## AgInSe2 (R3m, #160)
HSE results
calculated band gap: 0.00 eV
observed: AgInSe2 (chalcopyrite, I-42d): band gap 1.24 eV

## Rb2AgAu3I8 (C2/c)
r2SCAN+rVV10 results
bulk over shear modulus: 2.28
longitudinal sound speed: 2.05 km/s
transverse sound speed: 1.08 km/s
mean sound speed: 1.21 km/s
Debye temperature: 109 K
minimum lattice thermal conductivity: 0.21 W/(m K)